Simulation summary

Sr3GeO5 [R3m]
functional: r2SCAN+rVV10
calculated density: 5.05 g/cm3
formation energy with respect to competing phases: 45 meV atom⁻¹
cohesive energy: 5.50 eV per atom

Pb8La4V5S22 [P-1]
functional: DFT-HSE06
calculated minimum vertical gap between the valence and conduction bands: 1.29 eV

K2Cu2ThS4 [C2/m]
functional: DFT-r2SCAN
calculated density: 4.51 g/cm3
formation energy with respect to competing phases: 1 meV atom⁻¹
cohesive energy: 4.45 eV per atom

Ag3PO4 [P-43n], (100) surface
functional: DFT-r2SCAN
E_surf: 0.52 J/m^2